DFT-r2SCAN run on Fe2Co in I4/mmm, #139, under an applied pressure of 4 GPa finished: net magnetic moment = 2.46 μB/atom
HSE03 run on WCu3 in Pm-3m finished: net magnetic moment = 0.51 μB/atom
mBEEF run on NbCoNiAl in F-43m, #216, under an applied pressure of 3 GPa finished: net magnetic moment = 0.41 μB/atom
DFT-PBEsol run on CaCrOSe in Pmn21 finished: net magnetic moment = 0.00 μB/atom
DFT-r2SCAN run on Ti2Mn2Ru in R-3m, #166 (remark: doubtful) finished: net magnetic moment = 0.92 μB/atom
AM05 run on TaVAu6 in Cmmm finished: net magnetic moment = 0.26 μB/atom
DFT-PBEsol run on Eu2O2Se in P-3m1, #164, uniaxially strained by -2% along [11-20] finished: net magnetic moment = 2.40 μB/atom
DFT-HSE06 run on SrRuO4F in C2/m finished: net magnetic moment = 0.14 μB/atom
DFT-r2SCAN run on MoPt3 in Pm-3m, #221, lattice parameters set to CrPt3 values finished: net magnetic moment = 0.51 μB/atom
optB88-vdW run on VRuCuZn in F-43m, #216 finished: net magnetic moment = 0.17 μB/atom
PBEsol+SOC run on Ir2Ni in P-3m1, #164 finished: net magnetic moment = 0.03 μB/atom
DFT-HSE06 run on CoNiAgIr in Pmm2, +1% uniaxial strain along [010], other dimensions held finished: net magnetic moment = 1.06 μB/atom
r²SCAN+rVV10 run on Fe3ZnC in Pm-3m finished: net magnetic moment = 1.38 μB/atom
DFT-r2SCAN run on FeAl in Imma, #74, +3% equibiaxial strain in (001), other strain components zero finished: net magnetic moment = 1.15 μB/atom
TM run on Ti2CoRuPt2Al2 in C222, #21 finished: net magnetic moment = 0.17 μB/atom
DFT (LDA) run on CaLa2VO6 in R-3, #148 finished: net magnetic moment = 0.10 μB/atom
HSE03 run on Ir2Cu2Ni in C2/m, #12 finished: net magnetic moment = 0.16 μB/atom
SCAN+rVV10 run on MoFe3 in I4/mmm, #139 (remark: doubtful: it relaxed to a cell whose proportions differ from the given one's by over 8%) finished: net magnetic moment = 1.52 μB/atom
rMS-RPBEl run on RuPt3Ni2 in P3m1, #156 finished: net magnetic moment = 0.40 μB/atom
AM05 run on MgMnSn in P4/nmm, #129 finished: net magnetic moment = 0.82 μB/atom
DFT-PBEsol run on FeCd3Se4 in P-42m, #111 finished: net magnetic moment = 0.00 μB/atom
PBEsol+SOC run on GdLuCo2Si2 in Imma finished: net magnetic moment = 1.22 μB/atom
LAK run on CrIr3 in Pm-3m, #221, under biaxial strain of -1.5% in the (110) plane finished: net magnetic moment = 0.33 μB/atom
DFT-r2SCAN run on Rh2NiCu4 in I4/mmm, #139, lattice parameters set to Rh2NiZn4 values finished: net magnetic moment = 0.28 μB/atom
WC run on Ni3Co2Cu in P-3m1, #164, lattice parameters set to Ti3Co2Cu values finished: net magnetic moment = 0.97 μB/atom
r²SCAN+rVV10 run on CoNiF2Br2 in Pm finished: net magnetic moment = 0.83 μB/atom
SCAN+rVV10 run on MnRuNiAl in F-43m, #216, uniaxially strained by +1.5% along [001] finished: net magnetic moment = 1.01 μB/atom
DFT-PBEsol run on B20 MnSi in P213, #198 finished: net magnetic moment = 0.45 μB/atom; vs measured: saturation moment per atom 0.2 μB (below Curie temperature)
DFT-PBEsol run on Sr2IrNiO6 in I4/m, #87 finished: net magnetic moment = 0.47 μB/atom
MGGAC run on ilmenite-type MnNiO3 in R-3, -3% biaxial strain in the (0001) plane, other dimensions held finished: net magnetic moment = 0.20 μB/atom; vs measured: unstrained MnNiO3 (R-3): saturation moment per atom 0.152 μB (0 K)
AM05 run on rutile VO2 in P42/mnm, #136, under an applied pressure of 4.5 GPa finished: net magnetic moment = 0.32 μB/atom
DFT-r2SCAN run on Rh2CuNi3 in Cmmm, #65 finished: net magnetic moment = 0.71 μB/atom